First-principles data

Task: estimate the r2SCAN result for Ba4AsS2 (Cmcm, orthorhombic) (no spin).
Answer: density 4.45 g/cm³, cohesive energy 4.21 eV/atom and states at Fermi level 0.836 per eV per atom

Q: What does r2SCAN give for AlZn2AgS4 (I-4, tetragonal)?
A: The density is 4.01 g/cm³, the energy above competing phases is 24 meV/atom and the cohesive energy is 3.58 eV/atom.